Calculations on the (111) surface of Na (Im-3m) (9.6 Å film) with PBEsol yield a density of electronic states g(E) within roughly 0.2 eV on either side of the Fermi level of 0.558 states/eV per atom.

Calculations on CrIr5 (P-62m) with r²SCAN (remark: doubtful: it includes the strain energy of another functional's geometry) yield a ΔHf of -0.05 eV/atom.

With revTPSS, we obtain for rhombohedral LaPdRh3Hg intermetallic (R3m, rhombohedral) a density of electronic states g(E) within roughly 0.4 eV on either side of the Fermi level of 1.121 states/eV per atom and a ΔE_mix vs. F-43m LaPd4Hg and F-43m LaRh4Hg of 27.02 meV per atom.

Calculations on substitutional Sn on the Pb site (site 2 of 2) in monoclinic Pb4CdTe5 (lead cadmium telluride) (C2/m, monoclinic) (1/12 substitution) with DSH yield a calculated largest eigenvalue gap in the neighborhood of the Fermi level of 0.621 eV and a calculated E_LUMO − E_HOMO of 0.621 eV.